## La2Co2AlC (Immm)
DFT-r2SCAN results
shear modulus: 30.8 GPa
Young's modulus: 82.7 GPa
Poisson ratio: 0.34
density: 6.27 g/cm³
hydrostatic bulk modulus: 83.9 GPa
universal anisotropy index: 2.6